{"formula": "OH-terminated amorphous SiO2 (4.1 OH nm⁻²)", "case": "band of the O-H stretch of weakly hydrogen-bonded OH bonded to Si (one mode per cell) at the reacting site before the step O-H* + O-Hf(NEtMe)3* → (O)2Hf(NEtMe)2* + HNEtMe (earlier: Hf(NEtMe)4 binds at O-H and loses NEtMe as HNEtMe), 1.5 nm² per periodic cell", "xc": "DFT (PBEsol)", "remark": "one small patch, and a learned potential made the glass", "mean length of the bonds involved in the stretch [angstrom]": 0.978}